[r2SCAN+rVV10] KCrO3(IO3) (P21/c): volume = 15.3 Å³ per atom
[r2SCAN] Mo3NaS3 (P6_3/m, No. 176): nearest neighbours (Mo–S) = 2.49 Å, nearest neighbours (Na–S) = 3.17 Å